Computed values

Q: What does PBEsol ΔSCF on r²SCAN geometries give for a La_Hf center in hafnium orthosilicate (HfSiO4) (I4_1/amd, #141) (charge -1, atom: O with 1 Si at 1.60 Å, 1 Hf at 2.14 Å and 1 La at 2.31 Å, 2.3 Å from the defect) (remark: such values missed their lab check)?
A: The O 1s core-level shift relative to the perfect crystal is -0.69 eV.

Task: estimate the rev-vdW-DF2 result for Ru(10-15) with adsorbed CHCHC(C)O.
Answer: smallest bond length between C of the adsorbate and Ru of the surface 2.00 Å, smallest bond length between O of the adsorbate and Ru of the surface 1.99 Å, smallest bond length between H of the adsorbate and Ru of the surface 2.00 Å, longest C-C bond length in the adsorbate 1.47 Å, d(C–O) in the adsorbate 1.33 Å and maximum C-H bond length within the adsorbate 1.15 Å

Q: What does PBEsol give for polar orthorhombic Hf0.5Zr0.5O2 with Ti substituting for 6.25% of the cations ((111) film with εxx = εyy = +2% in the film plane, one Hf15Zr15Ti2O64 SQS supercell, homogeneous reversal via space group Pbcm, O atoms traversing the cation planes) (remark: the same calculation in r2SCAN+rVV10 missed its lab check; real films switch at far lower fields)?
A: The ideal coercive field from the steepest point of the switching energy profile, forward is 14.9 MV/cm and the intrinsic coercive field from max. dE/dP along the path, backward switching is 15.8 MV/cm.

Task: estimate the LDA on r²SCAN+rVV10 geometries result for Gd on the Zr sublattice at the 180° domain boundary on (010) in polar orthorhombic ZrO2 (Pca2_1, No. 29) (tetragonal order parameter of equal sign on both sides, polar layers in registry, charge q = -1, defect at (0, 0, 0) referred to the nonpolar parent cell, 54 Å² of wall per defect, wall moves by O shifting within its tetrahedral cation cage) (remark: not checked against measurements; the wall slides freely from some places; uncorrected for its images' field, which can attract the wall).
Answer: Eb (wall step through the defect, easier direction) 0.028 eV, barrier to the wall stepping through the defect in the less favorable direction 0.193 eV, highest overall energy barrier for domain-wall motion past the defect in the easier direction 0.410 eV and largest overall uphill energy for the domain wall to get past the defect, harder of the two directions 0.411 eV

Task: estimate the transition-state theory on rev-vdW-DF2//r²SCAN+rVV10 result for the reaction O-[C3H9Si]* + HfCl4 → O-HfCl3* + [C3H9Si]Cl at a full inhibitor layer of (dimethylamino)trimethylsilane (bound by SiMe3(NMe2) + H* → SiC3H9* + C2H7N; 2.5 per nm²) on disordered RuO2 layer on Ru(0001), with 3.8 OH per nm² (a model of ruthenium's native oxide) (1.57 nm² surface unit cell, gas-phase pressure of 10 Pa) (remark: not checked against measurements; its electronic state is in doubt; one patch of a glass that a learned potential made; with estimated vibrations).
Answer: log10 of the rate constant from the adsorbed state in s⁻¹ at 250 °C -13.6

Task: estimate the LAK with a full core hole on r²SCAN geometries result for an O atom (neighbours Zn at 1.87 Å (which has 3 O), Zn at 1.95 Å (4 O), Ga at 2.04 Å (3 O); 2.96 Å from the defect) at an O vacancy (charge 0; the missing O was bonded to 1 In and 2 Ga; nearest metals Ga at 1.5 Å, In at 1.9 Å, Ga at 2.7 Å, Zn at 3.2 Å and Zn at 3.3 Å) in amorphous InGaZnO4 of low density (4.75 g/cm³) (1 eV broadening, energy scale calibrated to ZnO's measured peak) (remark: not checked against measurements; a learned potential made the glass).
Answer: σ_peak (O K-edge absorption, 1st of 3 peaks) 0.90 Mb, absolute height of the 2nd of 3 peaks in the oxygen K-edge absorption spectrum 0.89 Mb and O K-edge XANES peak cross-section (peak 3 of 3) 0.76 Mb

Task: estimate the r²SCAN+rVV10 result for AlMe2(OiPr) adsorbed on amorphous HfO2 with 6.7 OH per nm² (coverage 0.84 per nm², intact) (remark: not checked against measurements; one small patch, and a learned potential made the glass; counts from the monomer, though the vapour can be largely dimers).
Answer: adsorbate binding energy Eb (more negative = stronger binding) -2.68 eV

Q: What does PBEsol + Boltzmann transport with a constant relaxation time give for LiGe (I41/a) (r2SCAN structure) (remark: the same calculation in r2SCAN missed its lab check on Hall coefficients for a constant mean free path; a component's sign depends on the scattering that is assumed)?
A: The weak-field ordinary Hall coefficient at 295 K with the magnetic field along the a axis is -0.109 ×10⁻¹⁰ m³/C, the normal Hall coefficient at 295 K in a weak magnetic field parallel to c (negative for n-type conduction) is 20.1 ×10⁻¹⁰ m³/C and the ordinary ⟨RH⟩ (295 K, B → 0, orientation average) is 6.63 ×10⁻¹⁰ m³/C.

Task: estimate the r²SCAN-D4//PBE0-D3(BJ) result for the gas-phase reaction Zn(CH2SiMe3)Cl → ZnCl + CH2SiMe3 (remark: the same calculation in ωB97M-V missed its lab check).
Answer: bond-breaking enthalpy at 298 K 297.4 kJ/mol

Task: estimate the r²SCAN+rVV10 result for the etch step SF6(g) → 2 F (each on 2 Cu) + SF4 (on 1 Cu), where the SF4 is held only through its F, with no bond from its S to the surface (SF6 breaking its S-F bond) on bare Cu(100) surface (1.01 nm² surface cell).
Answer: ΔZPE of adsorption before reaction 0 eV and ZPVE correction to ΔE_rxn (product relative to separated reactants) -0.16 eV

Task: estimate the ωB97M-V//ωB97X-D3(BJ) result for the gas-phase ion-pair formation e⁻ + V(vinyl)Cl3 → V(vinyl)Cl2⁺ + Cl⁻ + e⁻ (remark: not checked against measurements; a ground state's spin is unsure).
Answer: reaction threshold energy from thermochemistry at 0 K 7.89 eV

Q: What does r²SCAN give for an In atom (neighbours O at 2.10, 2.12, 2.28, 2.32 and 2.34 Å; H at 1.82 Å; nearest metal In at 3.15 Å; 1.81 Å from the defect) at an O vacancy holding one H (charge -1; as H on metal; the missing O was bonded to 3 In and 1 Ga; nearest metals In at 1.8 Å, In at 2.4 Å, Ga at 2.6 Å, In at 3.5 Å and In at 3.6 Å) in a-In–Ga–Zn–O with cation ratio In:Ga:Zn = 2:1:1 (remark: not checked against measurements; a learned potential made the glass; it may ionize in a larger cell; metals trap two of the electrons, and in HSE06 such forms are almost never as stable as charge +1; includes a lasting rearrangement of the glass; without the cell's charged background, about 0.2 eV higher per unit of positive charge; with the core hole its sign may differ)?
A: The initial-state chemical shift of the In 1s binding energy from its mean in the defect-free film is -0.14 eV and the initial-state In 1s core-level binding energy shift relative to the same atom in the defect-free structure is -0.28 eV.

Task: estimate the r²SCAN result for a Mo_Ga center in gallium(III) nitride (GaN) (ground-state structure at each charge state q) (remark: not checked against measurements).
Answer: (3+/2+) defect level above the top of the valence band 0.45 eV, shift per unit pressure of the (+3/+2) defect level measured from the valence band edge, ET − EV -16 meV/GPa and pressure coefficient of the depth of the (+3/+2) charge transition level below the conduction band edge 51 meV/GPa

Q: What does DD-RSH-CAM give for Mn on Y's site in YAl3N4 (Cm) (an ordered alloy) (remark: less sure for a partly filled d or f shell; the carriers may be the host's own; a charge may not be stable; this method missed its lab check)?
A: The (3+/1+) defect level above the top of the valence band is 0.44 eV and the (3+/1+) defect level below the bottom of the conduction band is 3.83 eV.

Q: What does r²SCAN + Landauer transport give for the asymmetric Σ75 CSL boundary (3 -4 0)/(2 -11 10) (52.2°) with H solute atoms in BCC Mo (lowest-energy configuration found, 5.37 solute atoms/nm²) (remark: this method missed its lab check on pure metals' clean boundaries; a lower structure may exist)?
A: The increase in resistance-area product over the clean boundary is 0.071 fΩ m², the RA product is 1.02 fΩ m², the ⟨R⟩ for electrons impinging from the (3 -4 0) grain is 54.8 %, the ⟨R⟩ for electrons impinging from the (2 -11 10) grain is 54.1 % and the area-normalised Landauer conductance, G/A is 0.5363 ×10¹⁵ S/m².

Task: estimate the HSE06-D3(BJ)//r²SCAN+rVV10 result for (cyclopentadienyl)trimethoxohafnium adsorbed on wz-CoO(0001) with 5.7 bridging OH nm⁻², as a model of the native oxide on cobalt (1.40 nm² supercell) (remark: not checked against measurements; includes a rearrangement of the surface).
Answer: molecular adsorption energy, E(surface + molecule) − E(surface) − E(molecule) -2.04 eV